Sc6Fe2In [Immm]
functional: r2SCAN meta-GGA
mean energy of a set of vacancies: 1.37 eV

Re1 Sc3 Si3 [Pnma, No. 62]
functional: r2SCAN meta-GGA
mean energy of a set of vacancies: 2.18 eV

FeBe3 [Pm-3m]
functional: r2SCAN meta-GGA
mean energy of a set of vacancies: 1.88 eV

fcc Co
functional: r2SCAN meta-GGA
mean energy of a set of vacancies: 1.81 eV